Calculated properties

LaCu3Al2 in Cmmm, #65 by r²SCAN → width of the hyperbolic range of photon energy 0.00 eV, chroma C* 1, lightness L* 78.9, redness a* 0.00, yellowness b* -1, least plasma energy over polarisations 4.63 eV
SrNi2Si in Pmmn, #59 by r²SCAN+rVV10 → width of the hyperbolic range of photon energy 0.32 eV, chroma C* 7, lightness L* 78, redness a* 1, yellowness b* 7, least plasma energy over polarisations 1.11 eV
TbWC2 in Pnma, #62 by r²SCAN → width of the hyperbolic range of photon energy 0.00 eV, chroma C* 3, lightness L* 73.9, redness a* 1, yellowness b* 3, least plasma energy over polarisations 2.46 eV
ScNiBC in P4/nmm by r²SCAN → width of the hyperbolic range of photon energy 0.00 eV, chroma C* 2, lightness L* 75, redness a* 0.00, yellowness b* 2, least plasma energy over polarisations 2.59 eV
Hf9W4Se in P6_3/mmc, #194 by r²SCAN → width of the hyperbolic range of photon energy 0.00 eV, chroma C* 5, lightness L* 78.1, redness a* -1, yellowness b* 5, least plasma energy over polarisations 2.03 eV
Ta8Al in I4/mmm, #139 by r²SCAN+D4 → width of the hyperbolic range of photon energy 0.00 eV, chroma C* 9, lightness L* 81, redness a* -1, yellowness b* 9, least plasma energy over polarisations 3.66 eV
BaZnBi2 in I4/mmm, #139 by r²SCAN+rVV10 → width of the hyperbolic range of photon energy 1.07 eV, chroma C* 13, lightness L* 70, redness a* 0.00, yellowness b* -13, least plasma energy over polarisations 0.65 eV
ZrNi4Zn in F-43m, #216 by r²SCAN → width of the hyperbolic range of photon energy 0.00 eV, chroma C* 9, lightness L* 79, redness a* 8, yellowness b* 5, least plasma energy over polarisations 2.98 eV